DFT results

crystal	space group	case	method	density of states N(E) averaged over approximately E_F ± 0.4 eV [states/eV per atom]
Mg4YCu	Cmmm	Cd substituting for Mg (site 2 of 6), 1 in 32	r2SCAN+SOC	0.493
CuMgZr4	P4/mmm	neutral Zr on the Cu site (Zr_Cu), 24-atom cell	r2SCAN+SOC	0.959